{"compound": "K3LiNp2O6", "space_group": "C2/m", "method": "DFT-r2SCAN", "net magnetic moment [μB per atom]": 0.00}
{"compound": "Na2Cu5Si4O14", "space_group": "P-1", "method": "r2SCAN+U", "net magnetic moment [μB per atom]": 0.00}
{"compound": "CuFe(PO4)2", "space_group": "P2_1/m", "method": "r2SCAN+U", "net magnetic moment [μB per atom]": 0.00}
{"compound": "BaLa2MnSe5", "space_group": "I4/mcm", "method": "r2SCAN+rVV10", "net magnetic moment [μB per atom]": 0.00}